First-principles data

Compound  Theory  Result
MgS1−xTex (x = 0.625)/ZnTe heterojunction on a (001) GaSb substrate  HSE06 with spin–orbit coupling  conduction band offset (ZnTe relative to MgS0.375Te0.625) -0.00388 eV; valence band offset (MgS0.375Te0.625 relative to ZnTe) -0.806 eV; calculated bandgap of MgS0.375Te0.625 2.77 eV; calculated bandgap of ZnTe 1.96 eV
InxGa1−xAs (x = 0.4375)/Al0.6875Ga0.3125As0.9375P0.0625 heterojunction on a (001) GaAs substrate  HSE06 with spin–orbit coupling  conduction band offset (Al0.6875Ga0.3125As0.9375P0.0625 relative to In0.4375Ga0.5625As) 0.598 eV; valence band offset (In0.4375Ga0.5625As relative to Al0.6875Ga0.3125As0.9375P0.0625) 0.574 eV; calculated bandgap of In0.4375Ga0.5625As 0.784 eV; calculated bandgap of Al0.6875Ga0.3125As0.9375P0.0625 1.96 eV
hexagonal BeO(11-20) covered by orthorhombic Ca2Si(100)  r2SCAN+rVV10  ideal work of separation (W_sep) 0.513 J m⁻²; shortest nearest-neighbor distance across the interface 2.40 Å; interfacial dipole energy 0.152 eV
tetragonal SnO2(100) covered by orthorhombic SrSi6N8(100)  r2SCAN+rVV10  ideal work of separation (W_sep) 3.71 J m⁻²; shortest nearest-neighbor distance across the interface 1.63 Å; interfacial dipole energy -0.0873 eV